First-principles data

PBE+D3(BJ) predicts that tetragonal Na2La2Si3O10 (space group I4/mmm, #139) (biaxial ε_∥ = -2.4%, (001) plane) has a calculated smallest direct gap of 3.450 eV.